First-principles data

Calculations on S2Se2Te2Ti2W (P3m1, no. 156) with rVV10 yield a theoretical band-gap energy of 0.00 eV.

Calculations on HfV2Te4 (Cm) with r2SCAN yield a formation energy of -0.77 eV per atom.

With r2SCAN, we obtain for BaI6SrTl2 (R3, no. 146) a m_h* (harmonic average over directions) of 1.016 m0 and a median optical transition energy of 6.241 eV.

Calculations on BiFPbSe2 (P4/nmm, no. 129) (in the BaBiSe2F lattice) with HSE06 yield an average nearest-neighbor distance of 2.702 Å and an average distance from the Pb site to its 4 nearest neighbors of 2.607 Å.